{"compound": "Si DB with Si_2O backbonding near the Al2O3/Si(001) interface", "system": "0.6 Å into the Si from interface 1, the upper (001) face of Si against Al2O3, total charge 0, reaction: Si-H → bare Si + H in a nearby bond", "method": "r2SCAN + transition-state theory with a kT/h prefactor", "remark": "one path at one site in one model; more than one step, with one saddle converged; the same calculation in HSE06 missed its lab check", "log10 k_f (k_f in s⁻¹, ZPE-corrected) at 125 °C": -22.4, "log10 k_f (k_f in s⁻¹, ZPE-corrected) at 400 °C": -7.7, "log10 k_r (s⁻¹, ZPE-corrected, T = 125 °C)": 3.6, "log10 k_r (s⁻¹, ZPE-corrected, T = 400 °C)": 7.6}
{"compound": "Sc-doped anatase TiO2 with 2 Sc substituting for Ti and 1 oxygen vacancy per 24 formula units", "system": "lowest arrangement found, stress-free, space group Pmm2", "method": "r2SCAN+rVV10", "remark": "not checked against measurements", "ECoN(Sc)": 5.6, "greatest distance of any Sc atom from its ideal site [Å]": 0.06, "greatest distance of any O atom from its ideal site [Å]": 0.44}
{"compound": "w-ZnO:Ca with Ca at 33.3% of cation sites", "system": "stress-free, one quasi-random Zn32Ca16O48 cell, lowest unconstrained path found for polarization reversal in 48 formula units", "method": "HSE06 on r2SCAN+rVV10 geometries", "remark": "not checked against measurements", "energy barrier to polarisation reversal, ΔE_b [meV per formula unit]": 34.6}
{"compound": "gaseous SiF2Br", "system": "name: bromodifluorosilyl radical", "method": "ωB97M-V//ωB97X-D3(BJ)", "adiabatic ionization energy [eV]": 8.30}
{"compound": "gas-phase HfCl4 + SiHCl3 silylation product complex before separation into Hf(SiCl3)Cl3 and HCl", "system": "singlet", "method": "ωB97X-D3(BJ)", "entropy relative to the separated reactants at 298 K and 1 bar [J/(mol K)]": -140.8, "Hf–Cl distance for the extra bond between the two reactants [Å]": 2.72, "MBO of the extra Hf–Cl bond between the two reactants": 0.39, "sum of Hirshfeld charges on the atoms of the first reactant [e]": -0.05}
{"compound": "the reaction CNH2* → NH2* + C* on Si-terminated hexagonal MoSi2(10-11)", "method": "rev-vdW-DF2", "remark": "not checked against measurements", "ΔE_rxn (species adsorbed separately) [eV]": -1.01}
{"compound": "Si(CH3)2 adsorbed on the Ru (0001) facet", "method": "rev-vdW-DF2", "remark": "this method missed its lab check", "formation energy referenced to gas-phase CH4, SiH4 and H2 [eV]": -1.03}
{"compound": "gaseous CuCl(OH2)", "system": "name: aquachlorocopper", "method": "B2GP-PLYP-D3(BJ)//ωB97X-D3(BJ)", "remark": "not checked against measurements; the double hybrid and the other functionals disagree; an electronic state is unsure", "IE_v [eV]": 9.99}
{"compound": "reaction CHCHCHCCH* → CHCHCH* + CHC* on Si-terminated MnP-type RhSi(011) (axes b < a < c)", "method": "rev-vdW-DF2", "remark": "not checked against measurements", "ΔE_rxn (species adsorbed separately) [eV]": 0.20}
{"compound": "non-crystalline SiO2 with 4.1 surface OH groups per square nanometer", "system": "reaction Ru(tmm)(CO)3 → Ru(tmm)(CO)2* + CO (Ru(tmm)(CO)3 = tricarbonyl(trimethylenemethane)ruthenium) at a full inhibitor layer of acetic acid (bound by AcOH + OH* → C2H3O2* + H2O; 3.4 per nm²), 1.45 nm² cell", "method": "HSE06-D3(BJ)//r2SCAN+rVV10", "remark": "not checked against measurements; one patch of a glass that a learned potential made; the slab has a lower form", "ΔE, separated reactants → adsorbed products [eV]": 0.90, "reaction energy to the fully separated products, referenced to the separated reactants [eV]": 1.18}
{"compound": "amorphous HfO2 with 6.7 OH per nm²", "system": "imidazole adsorbed, 1.19 nm² cell", "method": "transition-state theory on ωB97M-V//r2SCAN+rVV10", "remark": "not checked against measurements; one patch of a glass that a learned potential made", "activation energy of non-dissociative desorption at 250 °C (Arrhenius) [eV]": 1.51, "log10(k_des/s⁻¹) for molecular desorption at 150 °C": -0.3, "log10(k_des/s⁻¹) for molecular desorption at 250 °C": 3.1, "log10(k_des/s⁻¹) for molecular desorption at 350 °C": 5.4, "log10(k_des/s⁻¹) for molecular desorption at 450 °C": 7.1}
{"compound": "amorphous indium gallium zinc oxide with an atomic ratio of In:Ga:Zn = 4:2:3", "system": "Zn atom (bonded to 4 O at 1.89 to 2.07 Å), defect-free, quenched sample 3", "method": "DFT (r2SCAN)", "remark": "such values missed their lab check; a learned potential made the glass", "⁶⁷Zn C_Q [MHz]": -21.7, "EFG tensor asymmetry": 0.85}